Calculated properties

PBEsol predicts that a N interstitial defect (N<sub>i</sub>) in 3C-SiC (defect charge +1, spin magnetic moment 2 μ<sub>B</sub>) (remark: from a small supercell, whose images affect the defect strongly) has an on-site IFC of N (softest axis) of 6.8 eV/Å², a N self-force constant in the principal direction of intermediate stiffness of 28.7 eV/Å² and an on-site force constant of N along the stiffest direction of 50.9 eV/Å².